Cd2 Mg2 S1 Se5 Zn2 [C2, No. 5] by SOGGA11-X (remark: doubtful: it includes the strain energy of another functional's geometry) => E<sub>mix</sub> (ref. MgCdZnS<sub>3</sub> and MgCdZnSe<sub>3</sub>, both Imm2) 0.259 meV per atom